| formula | system | theory | remark | binding energy E$_b$ of the zinc 2p3/2 level with respect to the vacuum level of the surface without adsorbates (calibrated to one measured line) [eV] |
|---|---|---|---|---|
| hydroxylated (0001) slab of wurtzite ZnO (bridging OH: 5.6 nm⁻²) | surface Zn atom (bonded to 3 O; 1.3 Å below the adsorbate-free surface's top heavy atom) beside reacted AlEt3 (split into C4H10Al (on O) and C2H5 (on Zn)), 0.92 nm⁻² coverage | PBEsol ΔSCF on r2SCAN+rVV10 geometries | its lab check passed, but had no case like this; the slab has an unscreened polarization field; the slab's own field lowers the top's lines by roughly 0.2 eV against the substrate's; its calibration, in a metal, may not carry over; other products may be lower | 1024.49 |